| Compound | Space group | System | Theory | Theoretical min. direct gap [eV] |
|---|---|---|---|---|
| AsNbO4 | Cmcm | on the lattice of AsVO4 | HSE06 | 1.201 |